DFT results

| crystal | symmetry | case | method | remark | shear modulus (at small strain) [GPa] |
|---|---|---|---|---|---|
| MgF2 (magnesium fluoride) | P42/mnm | rutile type, shear system (010)[001], other stress components held at zero | r2SCAN | - | 58 |
| Si (silicon) | P63/mmc | hexagonal-diamond structure, in shear on (0001) along [1-100], other stresses relaxed | r2SCAN | - | 54 |
| CaO | Fm-3m | in shear on (111) along [11-2], other stresses relaxed | r2SCAN | - | 83 |
| Pd | Fm-3m | in shear on (111) along [-1-12], other stresses relaxed | r2SCAN | a lower, probably false magnetic state was set aside | 28.4 |
| FeAl | Pm-3m | in shear on (112) along [-1-11], other stresses relaxed | r2SCAN | a lower, probably false magnetic state was set aside | 92 |
| LiF (lithium fluoride) | Fm-3m | pure shear stress on the (111) plane in the [11-2] direction | r2SCAN | - | 53 |
| InP (indium phosphide) | P63mc | B4 structure, fully relaxed (pure) shear in the (10-10)[-12-10] system | r2SCAN | - | 34 |
| ZrS2 (zirconium disulfide) | P-3m1 | 1T polytype, shearing of (0001) planes in the [2-1-10] direction, other stresses allowed to relax | r²SCAN+rVV10 | the indices depend on the axes' setting, which may be turned 180° about c from the usual one | 10 |